glassy Si–Al–O (31.1 at.% Si, 2.7 at.% Al and 66.2 at.% O)
functional: r2SCAN+rVV10
remark: a learned potential made the glass; the cells have voids; this method failed its lab check; its conductivities tend to be low
Allen–Feldman thermal conductivity κ_AF at T = 100 K: 0.470 W m⁻¹ K⁻¹
Allen–Feldman thermal conductivity κ_AF at T = 150 K: 0.656 W m⁻¹ K⁻¹
Allen–Feldman thermal conductivity κ_AF at T = 200 K: 0.786 W m⁻¹ K⁻¹
Allen–Feldman thermal conductivity κ_AF at T = 250 K: 0.880 W m⁻¹ K⁻¹
Allen–Feldman thermal conductivity κ_AF at T = 400 K: 1.05 W m⁻¹ K⁻¹
Allen–Feldman thermal conductivity κ_AF at T = 500 K: 1.11 W m⁻¹ K⁻¹

glassy In–Ge–Sn–Si–O (21 at.% In, 8.1 at.% Ge, 4.8 at.% Sn, 2.9 at.% Si and 63.2 at.% O)
functional: r2SCAN+rVV10
remark: a learned potential made the glass; this method failed its lab check; its conductivities tend to be low
Allen-Feldman thermal conductivity at 300 K: 0.680 W m⁻¹ K⁻¹
thermal diffusivity coefficient at 300 K: 0.286 mm²/s

glassy Si:H (73 at.% Si and 27 at.% H, 1.958 g/cc)
functional: r2SCAN+rVV10
remark: a learned potential made the glass; this method failed its lab check; its conductivities tend to be low
Allen–Feldman thermal conductivity κ_AF at T = 100 K: 0.319 W m⁻¹ K⁻¹
Allen–Feldman thermal conductivity κ_AF at T = 150 K: 0.408 W m⁻¹ K⁻¹
Allen–Feldman thermal conductivity κ_AF at T = 200 K: 0.460 W m⁻¹ K⁻¹
Allen–Feldman thermal conductivity κ_AF at T = 250 K: 0.492 W m⁻¹ K⁻¹
Allen–Feldman thermal conductivity κ_AF at T = 400 K: 0.537 W m⁻¹ K⁻¹
Allen–Feldman thermal conductivity κ_AF at T = 500 K: 0.549 W m⁻¹ K⁻¹

glassy Hf₂Si₂N₂O₅, P-on-Si substitution, site average
functional: HSE06
remark: this method failed its lab check in oxides; a learned potential made the glass
E(−/+) - E_VBM: 3.17 eV
E_CBM - E(−/+): 1.22 eV

glassy Al–Si–Mg–P–O (15.4 at.% Al, 11.5 at.% Si, 8.8 at.% Mg, 2.7 at.% P and 61.6 at.% O)
functional: r2SCAN
remark: a learned potential made the glass
static relative permittivity: 6.745

glassy Ga–Sn–In–O (17 at.% Ga, 10.6 at.% Sn, 10.2 at.% In and 62.1 at.% O)
functional: r2SCAN
remark: a learned potential made the glass
static relative permittivity: 13.971

glassy SiN₀.₃₅₁ (2.535 g/cc)
functional: r2SCAN+rVV10
remark: a learned potential made the glass
modulus of elasticity in tension: 152.382 GPa
average coordination number: 3.713
mean bond distance: 2.105 Å
energy of formation: -0.277 eV atom⁻¹
pressure (p): -0.696 GPa

amorphous Al63Mg21Zr16 oxide
functional: r2SCAN+rVV10
remark: a learned potential made the glass; this method failed its lab check; its conductivities tend to be low
Allen–Feldman thermal conductivity κ_AF at T = 600 K: 1.62 W m⁻¹ K⁻¹

glassy Si–Y–O–N (29.1 at.% Si, 11.3 at.% Y, 28.6 at.% O and 31 at.% N)
functional: r2SCAN+rVV10
remark: a learned potential made the glass
specific heat capacity in the harmonic approximation at 500 K: 0.743 J/g·K
specific heat capacity in the harmonic approximation at 600 K: 0.788 J/g·K

glassy SbSe (atomic ratio Sb:Se = 6:94)
functional: r2SCAN with HSE06's shift
remark: a learned potential made the glass; this method failed a lab check: Tauc gap, between like materials
calculated Tauc optical gap: 1.352 eV

glassy GeAsSe (atomic ratio Ge:As:Se = 37:17:46)
functional: a learned potential
density ρ: 4.536 g cm⁻³
number density of atoms: 35.972 atoms/nm³
average coordination number: 2.927

glassy Al–Si–B–O–N (32.1 at.% Al, 8.2 at.% Si, 3 at.% B, 31.7 at.% O and 24.9 at.% N)
functional: r2SCAN+rVV10
remark: a learned potential made the glass
density ρ: 3.000 g cm⁻³
modulus of elasticity in tension: 176.372 GPa
mean cationic coordination number ⟨CN⟩: 4.118
mean bond distance: 1.795 Å
energy of formation: -2.239 eV atom⁻¹